Simulation summary

MgTaNi2 (P4/mmm)
functional: r²SCAN
DOS within ~0.2 eV of E_F: 0.500 states/eV per atom
avg. Fermi velocity v_F: 4.310 10⁵ m/s